DFT results

Q: What does one-shot HSE06 on r²SCAN+rVV10 orbitals and geometries give for a substrate-free HfO$_2$ film with a thickness of 8 cation layers, cut parallel to the (011) plane of the polar Pca21 crystal (polar axis c, 1×2 cell, with 3 × (OH⁻ added on the positive face and H⁺ added on the negative face) per 74 Å² cell) (remark: not checked against measurements)?
A: The energy of the crystal that it was cut from relative to the bulk monoclinic (P21/c) phase is 71.9 meV per cation.

Task: estimate the PBEsol on r²SCAN+rVV10 geometries result for a t-ZrO$_2$ (110) slab in vacuum (P42/nmc, 6 cation layers) (indexed on a 3.6 × 3.6 × 5.2 Å cell, with 1 × (O replaced by 2 Cl) on each face per 26 Å² cell) (remark: not checked against measurements).
Answer: energy of the crystal that it was cut from relative to the bulk monoclinic (P21/c) phase 78.7 meV per cation